DFT results

| compound | case | theory | Rh–N bond distance (reacting bond, first reactant) [Å] | MBO of the reacting Rh–N bond in reactant 1 | Hirshfeld charge q_Rh in reactant 1 [e] | d(H–Si) of the reacting bond in the second reactant [Å] | Mayer bond order of the reacting H-Si bond in the second reactant |
|---|---|---|---|---|---|---|---|
| the gas-phase silylation Rh(Me-amd)(CO)2 + SiH4 → Rh(SiH3)(CO)2 + HMe-amd | HMe-amd: N,N'-dimethylacetamidine, Me-amd: N,N'-dimethylacetamidinate | ωB97X-D3(BJ) | 2.07 | 0.93 | 0.22 | 1.48 | 0.96 |